Simulation summary

[rev-vdW-DF2] Ru(CH3NC(CH3)NCH2)(Me-amd) adsorbed on Al-terminated RuAl(100), Me-amd: N,N'-dimethylacetamidinate: max. Ru-N bond length (adsorbate) = 2.32 Å
[CCSD(T)//ωB97X-D3(BJ)] dissociative ionization of gaseous PbOCl2 by electron impact to give rearranged PbOCl⁺, neutral Cl and 2 outgoing electrons (remark: not checked against measurements): reaction threshold energy from thermochemistry at 0 K = 10.05 eV
[rev-vdW-DF2 on r²SCAN+rVV10 geometries] Pd (single atom) / free-standing pristine 1L 1T-HfSe2 (remark: the same calculation in r2SCAN+rVV10 missed its lab check; may not be converged): energy at the top of the pass-through barrier, relative to the atom far from the sheet = -1.63 eV
[DFT-r2SCAN] baddeleyite-type hafnium dioxide, Si_Hf–Mg_Hf center, q = -2: q_Bader(O) for one atom 1.0 Å from the defect center = -1.51 e, q_Bader(O) for one atom 1.7 Å from the defect center = -1.51 e, net Bader charge of one oxygen atom located 2.5 Å from the center of the defect, for the lower-valued of 2 kinds of site there = -1.50 e, O QTAIM charge (single atom, 2.5 Å from the defect centre, higher-valued of 2 site types there) = -1.39 e, q_Bader(O) for one atom 2.7 Å from the defect center = -1.32 e, q_Bader(O) for one atom 2.8 Å from the defect center = -1.40 e